Computed values

According to BLYP, substitutional F on the O site (FO) in LaIrSbO₆ in P312 (1/18 substitution) has a DOS near EF (about ±0.4 eV) of 0.476 states/eV per atom, a spin polarization near EF of -31.59 %, a total magnetic moment per cell of 1.99 μB and a largest local magnetic moment (spin contribution) of 0.451 μB.